Calculated properties

We ran LAK on ordered Ba2AlGeAs0.5P0.5 (#6) and found that its median energy of optical transitions is 2.313 eV. When PbS (#63) (at 2 GPa) is calculated with r2SCAN+rVV10, the median energy of optical transitions is 3.521 eV.